DFT results

Calculations on Sb incorporated on the W sublattice in WMoTe4 (P21/m, monoclinic) (on 1 of 4 sublattice sites) with PET-OMAD-S (machine-learned potential) (remark: doubtful: it includes the strain energy of another functional's geometry) yield a substitutional energy of 1.62 eV. Calculations on Sn3SiC4 (P-43m, cubic) with PET-OMat-S+D3(BJ) (machine-learned potential) yield a compression modulus of 149 GPa.